DFT results

- an O vacancy with added H near the interface of amorphous HfO2 on amorphous SiO2, 5.5 Å into the amorphous SiO2 from interface 1: TASK (remark: one site in one model; shallow levels aren't counted; the passivant doesn't stay bonded at the defect; its depth differs with its charge) stable charge with the Fermi level at the VBM of amorphous HfO2 1 e, stable charge with the Fermi level at the CBM of amorphous HfO2 -1 e